When NaLiN2O6 [R-3] is calculated with DFT (PBEsol), the birefringence (extraordinary less ordinary index) is -0.260.
When SnSi3C4 [P-43m] is calculated with DFT (PBEsol), the birefringence (extraordinary less ordinary index) is 0.000.